DFT results

GGA-PBEsol run on Mg substituting for Ni at the (011) twin boundary in MnP-type NiSi, one solute atom per 0.66 nm² (remark: not checked against measurements) finished: segregation energy from a substitutional site in bulk NiSi (negative if bound) (most stable site) = -0.79 eV